PBE run on Pb3S2Se [P-3m1] finished: formation energy from the elements = -0.6 eV per atom
PBE run on lutetium scandium aluminum oxide (Lu2ScAlO6) [P4/mmm] (remark: doubtful: it includes the strain energy of another functional's geometry) finished: formation energy from the elements = -2.9 eV per atom
LDA run on BaAl2HfO6 [P4/mmm] finished: formation energy from the elements = -3.4 eV per atom
rVV10 run on AlPAs2 [P-3m1] finished: formation energy from the elements = 0.0 eV per atom
PBEsol run on LaSbIn2O6 [P-3m1] finished: formation energy from the elements = -2.0 eV per atom
r2SCAN+rVV10 run on ScZnAlO4 [R3m] (remark: doubtful: it includes the strain energy of another functional's geometry) finished: formation energy from the elements = -3.1 eV per atom
PBEsol run on KTiPCl [R3m] finished: formation energy from the elements = -1.0 eV per atom
LDA run on BaPbOS [R3m] (remark: doubtful: it includes the strain energy of another functional's geometry) finished: formation energy from the elements = -1.6 eV per atom
PBE run on dysprosium chromium phosphide (Dy9Cr4P) [P6_3/mmc] finished: formation energy from the elements = 0.0 eV per atom
PBEsol run on tungsten titanium tin sulfide (WTi2SnS8) [C2/m] (remark: doubtful: it includes the strain energy of another functional's geometry) finished: formation energy from the elements = -0.9 eV per atom
SevenNet-0 (machine-learned potential) run on lanthanum nickel gallium arsenide (La2Ni2GaAs) [Imm2] finished: formation energy from the elements = -0.8 eV per atom
PBEsol run on strontium titanium hafnium oxide (SrTi2HfO6) [P4/mmm] finished: formation energy from the elements = -2.8 eV per atom
PET-OMat-S (machine-learned potential) run on GaSb3As4 [R3m] finished: formation energy from the elements = 0.0 eV per atom
PBE run on W4C3Si5 [Cm] finished: formation energy from the elements = 0.4 eV per atom
PBE run on La4N2Se3 [Pnnm] finished: formation energy from the elements = -1.8 eV per atom
PBEsol run on lead cadmium selenide (PbCdSe2) [R-3m] finished: formation energy from the elements = -0.5 eV per atom
LDA run on Ti-Cu-Al compound TiCu2Al [P4/mmm] finished: formation energy from the elements = -0.2 eV per atom
PBEsol run on Ag-Cu-Ni-Sn compound AgCu4NiSn2 [R3m] finished: formation energy from the elements = 0.0 eV per atom
PBE run on SnGe [P2] (remark: doubtful: it includes the strain energy of another functional's geometry) finished: formation energy from the elements = 0.2 eV per atom
MACE-MPA-0+D3(BJ) (machine-learned potential) run on Bi4S3Te3 [R3m] finished: formation energy from the elements = -0.4 eV per atom
LDA run on lanthanum silver gallium antimonide (La2AgGaSb4) [P-4m2] finished: formation energy from the elements = -0.7 eV per atom
MACE-MPA-0 (machine-learned potential) run on thallium lead oxide (Tl2PbO3) [Cmcm] finished: formation energy from the elements = -0.8 eV per atom
PBE run on Zn3InPAs2 [P-6m2] finished: formation energy from the elements = -0.1 eV per atom
PBEsol run on Hf2ZrGeO8 [Pmm2] (remark: doubtful: it includes the strain energy of another functional's geometry) finished: formation energy from the elements = -3.0 eV per atom